Simulation summary

Calculations on thermal ALD of Rh on Rh(100) using Rh(hfac)(CO)<sub>2</sub> followed by HCOOH (doses: 10 Pa for 2 s then 100 Pa for 10 s, with 5 s purges, hfac: hexafluoroacetylacetonate) with a mean-field microkinetic model on rev-vdW-DF2 (worse than guessing on published processes) (remark: this model missed its lab check; the model has no sink for the precursor's carbon, so any that stays limits growth; no growth of Rh, with solid C favoured; that may be false, as this functional puts deposition too far uphill) yield a net Rh growth per cycle (100 °C) of 0.00 atoms/nm², a net Rh growth per cycle (200 °C) of 0.00 atoms/nm², a net Rh growth per cycle (300 °C) of 0.058 atoms/nm² and a net Rh growth per cycle (400 °C) of 0.00 atoms/nm².